With HSE06 on r2SCAN geometries, we obtain for a Ga atom (with a share of the trapped electrons; neighbours O at 1.86, 1.89 and 1.94 Å; nearest metal Ga at 2.47 Å; 3.79 Å from the defect) at interstitial H (charge -1; as a hydroxyl; nearest metals Zn at 2.4 Å, Zn at 2.5 Å, Ga at 2.6 Å, Zn at 2.7 Å and Ga at 3.2 Å) in amorphous Ga-Zn-O with Ga:Zn = 1:2 (remark: such values missed their lab check; a learned potential made the glass; the structure isn't a minimum in HSE06; metals trap two of the electrons, and in HSE06 such forms are almost never as stable as charge +1; includes a lasting rearrangement of the glass) a NQCC C_Q for Ga-71 of -21.8 MHz and an EFG asymmetry parameter η of 0.25.
With LAK on r2SCAN geometries, we obtain for a Ga atom (neighbours O at 1.78, 1.83, 1.85 and 1.95 Å; nearest metal Ga at 3.00 Å; 3.45 Å from the defect) at interstitial H (charge +1; as a hydroxyl; nearest metals In at 2.6 Å, In at 2.6 Å, In at 2.6 Å, Zn at 2.7 Å and Zn at 3.0 Å) in a-InGaZnO$_4$ (cooling rate 3 K/ps) (remark: such values missed their lab check; a learned potential made the glass; the sign means little, as η is near 1) a NQCC C_Q for Ga-71 of -30.3 MHz and an EFG asymmetry parameter η of 0.95.
With r2SCAN meta-GGA, we obtain for a Ga atom (with a share of the trapped electrons; neighbours O at 1.86, 1.97 and 1.98 Å; nearest metal Ga at 2.51 Å; 1.26 Å from the defect) at an O vacancy (charge 0; the missing O was bonded to 3 Ga; nearest metals Ga at 1.3 Å, Ga at 1.4 Å, Ga at 3.0 Å, Ga at 3.2 Å and Ga at 3.5 Å) in amorphous Ga-Zn-O with Ga:Zn = 5:1 (remark: such values missed their lab check; a learned potential made the glass; includes a lasting rearrangement of the glass) a NQCC C_Q for Ga-71 of 30.3 MHz and an EFG asymmetry parameter η of 0.62.
With r2SCAN meta-GGA, we obtain for a Ga atom (bonded to 4 O; 3.51 Å from the defect) at an O vacancy (charge +2; the missing O was bonded to 1 Ga and 3 Zn; nearest metals Zn at 2.1 Å, Zn at 2.3 Å, Ga at 2.9 Å, Zn at 2.9 Å and Zn at 3.4 Å) in amorphous phase of In-Ga-Zn-O with 1:1:2 cation stoichiometry (remark: such values missed their lab check; a learned potential made the glass) a NQCC C_Q for Ga-71 of 8.0 MHz and an EFG asymmetry parameter η of 0.57.
With r2SCAN with semicore states, we obtain for a Ga atom (bonded to 4 O at 1.80 to 1.89 Å) in amorphous Ga-Zn oxide (Ga:Zn = 2:1) (defect-free, quenched sample 5) (remark: such values missed their lab check; a learned potential made the glass; the sign means little, as η is near 1) a NQCC C_Q for Ga-71 of -17.7 MHz.
With r2SCAN with semicore states, we obtain for a Ga atom (bonded to 4 O at 1.77 to 1.92 Å) in amorphous phase of In-Ga-Zn-O with 2:3:1 cation stoichiometry (melt-quench model no. 7, without defects) (remark: such values missed their lab check; a learned potential made the glass) a NQCC C_Q for Ga-71 of -28.6 MHz.
With r2SCAN meta-GGA, we obtain for a Ga atom (bonded to 5 O; 3.45 Å from the defect) at an O vacancy holding one H (charge +1; as H on metal; the missing O was bonded to 1 In and 2 Ga; nearest metals Ga at 2.0 Å, In at 2.1 Å, Ga at 3.0 Å, Ga at 3.1 Å and Ga at 3.6 Å) in amorphous In-Ga oxide (In:Ga = 1:5) (remark: such values missed their lab check; a learned potential made the glass) a NQCC C_Q for Ga-71 of 12.4 MHz and an EFG asymmetry parameter η of 0.39.
With HSE06 on r2SCAN geometries, we obtain for a Ga atom (bonded to 4 O; 3.53 Å from the defect) at an O vacancy with one H 2.1 Å away (charge -1; as H on metal; the missing O was bonded to 2 Ga and 1 Zn; the metals nearest to the vacant site are Ga at 1.6 Å, Zn at 1.9 Å, Ga at 1.9 Å, Ga at 2.7 Å and Zn at 3.4 Å) in amorphous phase of In-Ga-Zn-O with 2:1:1 cation stoichiometry (remark: such values missed their lab check; a learned potential made the glass; it may ionize in a larger cell; metals trap two of the electrons, and in HSE06 such forms are almost never as stable as charge +1; the sign means little, as η is near 1) a NQCC C_Q for Ga-71 of -4.8 MHz.
With r2SCAN meta-GGA, we obtain for a Ga atom (bonded to 6 O; 3.95 Å from the defect) at interstitial H (charge -1; as H on metal; nearest metals Ga at 1.5 Å, Ga at 2.4 Å, Ga at 3.1 Å, Ga at 3.2 Å and Ga at 3.3 Å) in glassy Ga$_2$O$_3$ (remark: such values missed their lab check; a learned potential made the glass; usually not the lowest form at this charge) a NQCC C_Q for Ga-71 of 15.3 MHz and an EFG asymmetry parameter η of 0.76.
Calculations on a Ga atom (bonded to 4 O; 3.65 Å from the defect) at interstitial H (charge +1; as a hydroxyl; nearest metals Ga at 2.4 Å, Zn at 2.7 Å, In at 2.7 Å, Ga at 2.8 Å and In at 3.2 Å) in amorphous phase of In-Ga-Zn-O with 3:2:1 cation stoichiometry with r2SCAN meta-GGA (remark: such values missed their lab check; a learned potential made the glass) yield a NQCC C_Q for Ga-71 of 12.8 MHz and an EFG asymmetry parameter η of 0.64.
Calculations on a Ga atom (bonded to 5 O at 1.87 to 2.06 Å) in amorphous phase of In-Ga-Zn-O with 1:4:1 cation stoichiometry (melt-quench model no. 5, without defects) with r2SCAN with semicore states (remark: such values missed their lab check; a learned potential made the glass) yield a NQCC C_Q for Ga-71 of 22.0 MHz.
With LAK on r2SCAN geometries, we obtain for a Ga atom (bonded to 4 O; 3.17 Å from the defect) at interstitial H (charge -1; as H on metal; nearest metals In at 2.0 Å, In at 2.0 Å, Zn at 2.6 Å, Zn at 3.0 Å and Ga at 3.2 Å) in amorphous phase of In-Ga-Zn-O with 5:1:3 cation stoichiometry (remark: such values missed their lab check; a learned potential made the glass; usually not the lowest form at this charge) a NQCC C_Q for Ga-71 of 22.9 MHz.
With HSE06 on r2SCAN geometries, we obtain for a Ga atom (bonded to 4 O; 3.25 Å from the defect) at an O vacancy holding two H (charge 0; as two H on metals; the missing O was bonded to 2 Ga and 1 Zn; nearest metals Ga at 1.7 Å, Zn at 2.6 Å, Ga at 2.6 Å, Ga at 3.1 Å and Ga at 3.1 Å) in amorphous In-Ga-Zn oxide (In:Ga:Zn = 1:2:1) (remark: such values missed their lab check; a learned potential made the glass; includes a lasting rearrangement of the glass) a NQCC C_Q for Ga-71 of 11.5 MHz.
With LAK on r2SCAN geometries, we obtain for a Ga atom (bonded to 5 O at 1.84 to 2.02 Å) in amorphous In-Ga-Zn oxide (In:Ga:Zn = 3:1:1) (defect-free, quenched sample 8) (remark: such values missed their lab check; a learned potential made the glass) a NQCC C_Q for Ga-71 of 12.8 MHz.
With r2SCAN meta-GGA, we obtain for a Ga atom (bonded to 4 O; 3.58 Å from the defect) at an O vacancy holding one H (charge -1; as H on metal; the missing O was bonded to 4 Zn; nearest metals Zn at 1.6 Å, Zn at 1.7 Å, Zn at 1.7 Å, Zn at 2.2 Å and Zn at 3.5 Å) in amorphous Ga-Zn-O with Ga:Zn = 1:5 (remark: such values missed their lab check; a learned potential made the glass; metals trap two of the electrons, and in HSE06 such forms are almost never as stable as charge +1) a NQCC C_Q for Ga-71 of 11.1 MHz and an EFG asymmetry parameter η of 0.43.
Calculations on a Ga atom (bonded to 4 O; 3.82 Å from the defect) at an O vacancy (charge 0; the missing O was bonded to 1 Ga and 3 Zn; nearest metals Zn at 1.6 Å, Zn at 1.6 Å, Zn at 1.9 Å, Ga at 2.2 Å and Ga at 3.2 Å) in amorphous Ga-Zn-O with Ga:Zn = 1:1 with LAK on r2SCAN geometries (remark: such values missed their lab check; a learned potential made the glass) yield a NQCC C_Q for Ga-71 of 14.7 MHz.
With r2SCAN with semicore states, we obtain for a Ga atom (bonded to 5 O at 1.84 to 2.20 Å) in amorphous In-Ga-O with In:Ga = 1:2 (melt-quench model no. 4, without defects) (remark: such values missed their lab check; a learned potential made the glass) a NQCC C_Q for Ga-71 of 19.0 MHz.
With r2SCAN meta-GGA, we obtain for a Ga atom (bonded to 4 O; 3.74 Å from the defect) at interstitial H (charge +1; as a hydroxyl; nearest metals Zn at 2.4 Å, Zn at 2.4 Å, Zn at 2.6 Å, Ga at 2.8 Å and Zn at 2.8 Å) in amorphous phase of In-Ga-Zn-O with 1:3:6 cation stoichiometry (remark: such values missed their lab check; a learned potential made the glass; includes a lasting rearrangement of the glass) a NQCC C_Q for Ga-71 of -11.8 MHz and an EFG asymmetry parameter η of 0.51.
With LAK on r2SCAN geometries, we obtain for a Ga atom (bonded to 5 O; 3.38 Å from the defect) at an O vacancy holding one H (charge +1; as H on metal; the missing O was bonded to 2 In and 2 Ga; nearest metals Ga at 1.8 Å, In at 2.2 Å, Ga at 2.3 Å, In at 2.4 Å and Ga at 3.4 Å) in amorphous In-Ga-O with In:Ga = 2:1 (remark: such values missed their lab check; a learned potential made the glass; the structure isn't a minimum in HSE06) a NQCC C_Q for Ga-71 of 8.5 MHz.